(001) Au8Cu surface (#139), 7.9 Å slab
functional: PBEsol
surface energy per unit area: 1.3 J/m2

SrNi2Si2N (I4/mmm), (100) surface, 7.6 Å film
functional: PBEsol
surface energy per unit area: 1.5 J/m2

(100) Hf4NiGe surface (#97), 12.9 Å slab
functional: HSE06
remark: doubtful: it includes the strain energy of another functional's geometry
surface energy per unit area: 2.2 J/m2

RuRh3 (P63/mmc), (10-10) surface, 9.3 Å film
functional: HSE06
remark: doubtful: it includes the strain energy of another functional's geometry
surface energy per unit area: 2.4 J/m2

Zr3Cr2N5 (C2/m), (100) surface, 8.8 Å film
functional: HSE06
remark: doubtful: it includes the strain energy of another functional's geometry
surface energy per unit area: 1.8 J/m2

Pt5Al (Cmmm), (010) surface, 5.8 Å film
functional: PET-MAD-S 1.6 (machine-learned potential)
surface energy per unit area: 1.8 J/m2

(110) RbAgC2 surface (#123), 18.9 Å slab
functional: PBEsol
surface energy per unit area: 0.1 J/m2

(010) Cs2PdAuO4 surface (#38), 13.0 Å slab
functional: HSE06
remark: doubtful: it includes the strain energy of another functional's geometry
surface energy per unit area: 0.1 J/m2

Hf4AlP (I422), (100) surface, 9.8 Å film
functional: MS1
remark: doubtful: it includes the strain energy of another functional's geometry
surface energy per unit area: 2.4 J/m2

(100) MnFe2Co3 surface (#65), 8.3 Å slab
functional: MEAM (force field)
surface energy per unit area: 2.2 J/m2

Pt2Pd (I4/mmm), (110) surface, 7.8 Å film
functional: r2SCAN
surface energy per unit area: 1.9 J/m2

(10-10) La3Sb2S surface (#164), 15.3 Å slab
functional: PET-OMat-S (machine-learned potential)
surface energy per unit area: 1.1 J/m2

(11-20) LuPtP surface (#187), 4.1 Å slab
functional: r2SCAN
surface energy per unit area: 1.6 J/m2

(001) Sc2MoO6 surface (#136), 4.6 Å slab
functional: HISS
remark: doubtful: it includes the strain energy of another functional's geometry
surface energy per unit area: 1.8 J/m2

β-PtO2 (Pnnm), (110) surface, 15.9 Å film
functional: LDA
remark: doubtful: it includes the strain energy of another functional's geometry
surface energy per unit area: 1.5 J/m2

V3Ir (Fm-3m), (110) surface, 10.5 Å film
functional: MACE-MPA-0 (machine-learned potential)
surface energy per unit area: 2.6 J/m2

(001) ScHf4N4 surface (#87), 9.0 Å slab
functional: HSE06
remark: doubtful: it includes the strain energy of another functional's geometry
surface energy per unit area: 1.6 J/m2

(110) Mg4Rh5Ge surface (#123), 8.6 Å slab
functional: r2SCAN
surface energy per unit area: 1.6 J/m2

(11-20) Zr4InGeN2 surface (#187), 8.1 Å slab
functional: r²SCAN+SOC
remark: doubtful: it includes the strain energy of another functional's geometry
surface energy per unit area: 1.7 J/m2

(11-20) YAgAl surface (#187), 6.9 Å slab
functional: MACE-MPA-0 (machine-learned potential)
remark: doubtful: the cells may differ in a second way, such as a distortion that only some of them made, so their differences needn't come from the stated change
surface energy per unit area: 1.1 J/m2

(001) CoCu2 surface (#139), 22.0 Å slab
functional: MEAM (force field)
surface energy per unit area: 1.4 J/m2

(11-20) NiAs-type cobalt monoantimonide surface, 9.6 Å slab
functional: TM
remark: doubtful: it includes the strain energy of another functional's geometry
surface energy per unit area: 1.8 J/m2

(10-10) Sr6AlSb2 surface (#189), 14.9 Å slab
functional: r2SCAN
remark: doubtful: it includes the strain energy of another functional's geometry
surface energy per unit area: 0.4 J/m2

(001) HgCd2 surface (#139), 13.0 Å slab
functional: r2SCAN
surface energy per unit area: 0.8 J/m2

(110) CoPt2 surface (#141), 8.0 Å slab
functional: PET-OMat-S (machine-learned potential)
surface energy per unit area: 2.2 J/m2

(110) Nb3Cr surface (#225), 9.0 Å slab
functional: PBEsol
surface energy per unit area: 2.4 J/m2

(10-11) CeTi2O6 surface (#162), 13.0 Å slab
functional: r²SCAN+rVV10
surface energy per unit area: 1.0 J/m2

(010) Ti3Ir2NiIn2Al surface (#38), 19.0 Å slab
functional: BLYP
remark: doubtful: it includes the strain energy of another functional's geometry
surface energy per unit area: 1.1 J/m2

ZrAuIn (F-43m), (110) surface, 11.3 Å film
functional: PBEsol
surface energy per unit area: 1.8 J/m2

(110) ZrPtZn2 surface (#216), 8.9 Å slab
functional: SevenNet-l3i5 (machine-learned potential)
surface energy per unit area: 0.7 J/m2

(10-11) Mn3Sb2 surface (#166), 4.5 Å slab
functional: r2SCAN
remark: doubtful
surface energy per unit area: 0.5 J/m2

GaNbO4 (P2/c), (001) surface, 7.4 Å film
functional: r²SCAN+D3(BJ)-ATM
surface energy per unit area: 1.6 J/m2